First-principles data

DFT (r2SCAN) gives Cu8Pt(BC4N4)7(CN)4 in P-42m, tetragonal an incompressibility of 56 GPa. DFT (r2SCAN) predicts that the (10-11) face of BaMg2Bi2 intermetallic in P-3m1, trigonal has a γ_surf of 0.36 J/m^2. evGW0 gives Al2TeSe4 in I4/m, tetragonal a calculated energy band gap of 2.68 eV. DFT (r2SCAN) predicts that a neutral oxygen-site vacancy (v_O) in bismuth vanadium oxide (Bi3VO7) in P-1, triclinic has a vacancy-induced Δμ_tot of 0.00 μB. r2SCAN+U gives 9R-BaMnO3 in R-3m a rigidity modulus of 68 GPa and a Young's modulus of 170 GPa. r2SCAN+rVV10 gives bismuth tungsten oxide (Bi6WO12) in R-3, rhombohedral a me* of 1.12 m0. r2SCAN+U predicts that Cu6Mn9O20 in Cm has a max. atomic moment of 3.98 μB, a volume magnetization μ0M of 0.92 T and a lowest energy among non-FM spin configurations, referenced to FM of -38 meV per magnetic atom. OFR2 predicts that manganese silicide (MnSi2) in P4/mmm, tetragonal has a total magnetic moment per atom of 0.00 μB/atom. r2SCAN+rVV10 gives BaAu2Bi2 in P21/m a formation energy of -0.57 eV atom⁻¹. DFT (r2SCAN) gives a neutral cadmium-site vacancy (V_Cd) in ordered CdSn0.5Si0.5P2 in I-4, tetragonal (Cd-rich conditions) a ΔEf of 3.23 eV. DFT (r2SCAN) predicts that the (201) surface of SrRhPtSn2 in P4/nmm has a work function Φ of 3.63 eV. DFT (r2SCAN) predicts that La3Cu9Al2 intermetallic in Immm, orthorhombic has a r.m.s. velocity on the Fermi surface of 3.84 10⁵ m/s, a plasma frequency for light polarized along a of 4.21 eV, a plasma frequency along the b axis of 3.11 eV and a plasma frequency along the c axis of 2.98 eV. RPA on RPBE's orbitals, for r2SCAN's lowest face gives CsCl-type RuSi in Pm-3m an E_surf (RPA) of 2.00 J/m^2. DFT (r2SCAN) gives the (150) face of yttrium aluminum carbide (YAlC) in Cmcm, orthorhombic a work function Φ of 3.47 eV. DFT (r2SCAN) gives K2CdO2 in Pbcn a rigidity modulus of 18 GPa and a Young's modulus of 48 GPa. RPBE predicts that Au2AsP2(111) in C2/m, monoclinic (remark: on (111), next to P) has a RPBE energy of NH3 fragments coadsorbed on neighboring sites of -0.84 eV. DFT (r2SCAN) predicts that Fe5Ge in P-3m1 has a total magnetic moment per atom of 2.15 μB/atom. DFT (r2SCAN) predicts that the (101) surface of VBe4 in I4/mmm has a work function Φ of 4.52 eV. hybrid DFT (HSE06) predicts that BiTeO4 in Cc, monoclinic has a calculated direct band gap of 3.93 eV and a calculated band gap in the presence of spin-orbit coupling of 3.62 eV. DFT (r2SCAN) predicts that Mn3SiC(01-12) in R-3m, rhombohedral (remark: perhaps lowered by a distortion) has a γ_surf of 1.64 J/m^2. r2SCAN+rVV10 gives the (120) surface of Zr5TaSi4 in P4/m a work function Φ of 4.25 eV. DFT (PBEsol) predicts that Ba5SrO6 in C2/m has a density of 6.02 g/cm3 and an energy above the lowest-energy combination of other phases of 11 meV/atom. DFT (r2SCAN) gives the (10-10) face of potassium vanadium oxide (K3V5O14) in P31m, trigonal a γ_surf of 0.55 J/m^2. the study of a defect (r2SCAN, against HSE06's band edges) predicts that the sulfur interstitial (S_i) in yttrium scandium oxide (YScO3) in Ibca, orthorhombic has a formation energy of the defect with the Fermi level at mid-gap, under growth conditions that favour it of 3.48 eV and a formation energy of the interstitial with the Fermi level at midgap, referenced to the pure element of 3.04 eV.